Calculations on the reaction SiCl* + H* → HCl* + Si* on Si-terminated tetragonal MoSi2(112) precovered with 7.3 Si per nm² (slab area 1.24 × 10⁻¹⁴ cm² per cell) with rev-vdW-DF2 (remark: this method missed its lab check on clean surfaces' barriers; the surface itself rearranges; the layer rearranges into a lower form than its reference; the barrier may be too high, as the path starts above the reactants' lowest state; the search may have missed a lower arrangement of the layer) yield an E$_{a}$ relative to separately adsorbed reactants of 1.85 eV and an E$_{TS}$ − E(separately adsorbed products) of 0.49 eV.
With PBE0-D3(BJ)/SMD//B3LYP-D4, we obtain for the rupture of the Si–N linkage of SiF$_{3}$-N(SiH$_{3}$)$_{2}$, a molecular model of silicon nitride, by HF together with acetic acid in aqueous medium (extra explicit H2O: 3, etchant: 1 mol/L, preassociated, mechanism: associative) (remark: this method missed its lab check; the change with temperature is unreliable; ωB97M-V's Si-N barriers are far below those from measured etch rates) a log10 of the Eyring rate constant per bond (s⁻¹) at 80 °C and 1 M preassociated etchant of 6.3.
Calculations on gaseous Ni(CO)2(PF3) (name: dicarbonyl(trifluorophosphine)nickel) with ωB97X-D3(BJ) yield a ZPE correction of 0.714 eV.
With HSE06 (partly with r²SCAN force constants) + T-matrix and Boltzmann transport, we obtain for interstitial Cu in diamond-cubic Ge in Fd-3m (charge +1, no free-carrier scattering, 1e20 defects/cm³) (remark: the same calculation in r2SCAN missed its lab check on dopants that give free carriers; rough, as an atom is too loosely held to be harmonic; rough, as it relaxed to another structure than r2SCAN's; that move may be an artifact of one k-point) a lattice contribution to the thermal conductivity at 200 K of 53.7 W/(m·K), a lattice contribution to the thermal conductivity at 400 K of 30.0 W/(m·K) and a lattice contribution to the thermal conductivity at 600 K of 21.1 W/(m·K).
Calculations on an isolated neutral Cd–La atom pair (state: lowest found, energy reference: free atoms) with scalar-relativistic LDA (remark: not checked against measurements) yield an interaction potential at an internuclear distance of 2.4 Å of 0.463 eV, an interaction potential at an internuclear distance of 2.6 Å of -0.312 eV, an interaction potential at an internuclear distance of 2.8 Å of -0.615 eV and an interaction potential at an internuclear distance of 3 Å of -0.669 eV.
Calculations on palladium cluster containing 6 atoms, supported on copper(111) (best structure from the search, no reaction with the substrate) with DFT (PBEsol) (remark: the same calculation in r2SCAN+rVV10 missed its lab check; a larger cell may hold a lower, longer shape) yield a cluster binding energy per atom vs. separated adatoms on the surface (positive = bound) of 0.53 eV, an energy to remove one atom from the cluster as an isolated adatom of 0.81 eV, a formation energy per atom relative to the bulk metal of 0.44 eV, an E$_{b}$ = (E$_{slab}$ + n E$_{atom}$ − E$_{cluster}$/slab)/n of 4.00 eV, a fragmentation energy into adsorbed clusters of 4 and 2 atoms of 1.15 eV and a fragmentation energy into adsorbed clusters of 3 and 3 atoms of 1.21 eV.
Calculations on Ru(tmm)(CO)3 adsorbed on Ru(0001) precovered with 10.1 H per nm² (1.59 nm² cell, tmm: trimethylenemethane) with rev-vdW-DF2 (remark: this method missed its lab check on clean surfaces; an adsorbed state may be short-lived; the search may have missed a lower arrangement of the layer) yield a chemisorption or physisorption energy (negative if bound) of -2.71 eV and an adsorption energy difference from the bare surface (positive if weaker) of 0.69 eV.
Calculations on BHN(C(CH$_{3}$)(NCH$_{3}$))(CH$_{3}$) adsorbed at the (111) facet of Ni with rev-vdW-DF2 yield a net adsorbate charge (Bader partitioning of the electron density) of -0.05 e, an adsorbate-induced work function change, one adsorbate per 0.85 nm² of -1.95 eV and an upper end of the adsorbate's harmonic vibrational spectrum of 3070 1/cm.
With HSE06 (partly with r²SCAN force constants) + T-matrix and Boltzmann transport, we obtain for substitutional nickel on the silicon site in 3C-SiC ([defect] = 1×10²⁰ cm⁻³, q = +2, ignoring scattering from mobile carriers) (remark: the same calculation in r2SCAN missed its lab check on dopants that give free carriers; the defect's scattering is probably a little low; from a small supercell, whose images affect the defect strongly) a ⟨τ$_{ph}$-def⁻¹⟩ at 2 THz of 0.25 ns⁻¹, a ⟨τ$_{ph}$-def⁻¹⟩ at 3 THz of 1.5 ns⁻¹, a ⟨τ$_{ph}$-def⁻¹⟩ at 4 THz of 6.3 ns⁻¹, a ⟨τ$_{ph}$-def⁻¹⟩ at 6 THz of 240 ns⁻¹, a ⟨τ$_{ph}$-def⁻¹⟩ at 8 THz of 100 ns⁻¹ and a ⟨τ$_{ph}$-def⁻¹⟩ at 12 THz of 97 ns⁻¹.
Calculations on the reaction O-H* + O-MoO2Cl* → (O)2MoO2* + HCl (later ligand exchange; following O-H* + MoO2Cl2 → O-MoO2Cl* + HCl; the grafted Mo is bonded to one O of the surface) on silicon (100)-(2×1) surface passivated with one OH and one H per dimer, OH groups in a line on one side of the dimer row (slab model with a 1.18 nm² lateral cell) with ωB97M-V//r²SCAN+rVV10 (remark: r2SCAN+rVV10 missed its lab check on barriers) yield an activation energy E$_{a}$ of 0.94 eV and an energy barrier of the reverse surface reaction, from adsorbed products of 0.46 eV.
Calculations on the reaction H2O(g) → OH* + H* (dissociative adsorption; OH goes to the Si atom and H to the Ge atom) at the two atoms of one dimer (bare Si and bare Ge) on otherwise H-passivated Si(001)-2×1 surface (slab model with a 2.36 nm² lateral cell) with transition-state theory on HSE06-D3(BJ)//r²SCAN+rVV10 (remark: r2SCAN+rVV10 missed its lab check on barriers) yield a base-10 logarithm of the per-site rate (s⁻¹, per free site) of barrier crossing from the gas at 1 Torr and 400 °C of 4.8, a base-10 logarithm of the per-site rate (s⁻¹, per free site) of barrier crossing from the gas at 1 Torr and 600 °C of 4.2, a base-10 logarithm of the per-site rate (s⁻¹, per free site) of barrier crossing from the gas at 1 Torr and 800 °C of 3.9, a base-10 logarithm of the per-site rate (s⁻¹, per free site) of barrier crossing from the gas at 1 Torr and 1000 °C of 3.8, a common logarithm of the rate constant in s⁻¹ for the adsorbed reactant to cross the barrier at 400 °C of 10.1 and a common logarithm of the rate constant in s⁻¹ for the adsorbed reactant to cross the barrier at 600 °C of 10.6.
With r²SCAN+rVV10, we obtain for the reaction Si-H + H2O → Si-OH + H2 of one molecule with one Si-H bond in a-SiN:H with 20 at.% H (Si$_{44}$N$_{62}$H$_{26}$ model) (at one 1.49 Å bond picked for a low transition state, with the attacked Si bonded to 1 H and 3 N, and the leaving H to 1 Si, at the transition state) (remark: the glass is a bond-switching model) a Bader charge on the attacked Si atom of 3.08 e, a QTAIM charge of the leaving H atom of -0.58 e, a Bader charge on the O atom of the molecule of -1.40 e and a net Bader charge on the transferring H of 0.51 e.